Simulation summary

Task: estimate the r²SCAN result for PdBi2/4H-SiC(0001).
Answer: interface energy 1.53 J m⁻²

Q: What does r²SCAN give for Ru2Si/diamond(110)?
A: The interface energy is 3.88 J m⁻².

Q: What does r²SCAN give for PdSn4/3C-SiC(110)?
A: The interface energy is 1.84 J m⁻².

Q: What does r²SCAN give for MgAu/zinc oxide (0001)?
A: The interface energy is -0.86 J m⁻².

Task: estimate the r²SCAN result for α-FeSi2/silicon(111), with As segregation.
Answer: interface energy 1.32 J m⁻²

Q: What does r²SCAN give for vanadium disilicide/silicon(001), with Pd segregation?
A: The interface energy is 1.35 J m⁻².

Q: What does r²SCAN give for trinickel boride/β-Ga2O3(001)?
A: The interface energy is 1.83 J m⁻².

Q: What does r²SCAN give for Mo2B on SiGe(001)?
A: The interface energy is 1.37 J m⁻².